Calculated properties

Compound  System  Method  Remark  Interaction energy (2 Å apart) [eV]  Interaction energy (2.2 Å apart) [eV]  Interaction energy (2.4 Å apart) [eV]  Interaction energy (2.6 Å apart) [eV]  Interaction energy (2.8 Å apart) [eV]
single gas-phase pair of neutral Ca and Y atoms  lowest state found, E(AB) − E(A) − E(B)  scalar-relativistic Hartree-Fock  not checked against measurements  5.725  3.318  1.880  0.932  0.327